{"compound": "Mg2CdTe3 (magnesium cadmium telluride)", "space_group": "Cc", "system": "n-type conduction", "method": "HSE06 + spin-orbit coupling", "Seebeck coefficient at 900 K (doping 1e+18 per cm³) [μV/K]": -413, "Seebeck coefficient at 900 K (doping 1e+19 per cm³) [μV/K]": -223, "Seebeck coefficient at 900 K (doping 1e+20 per cm³) [μV/K]": -86}
{"compound": "antifluorite Rb2S", "space_group": "Fm-3m", "method": "HSE", "electronic permittivity": 2.92, "refractive index": 1.71, "birefringence": 0.000, "reflectance below the gap": 0.068, "electronic polarisability [Å³ per formula unit]": 10.7}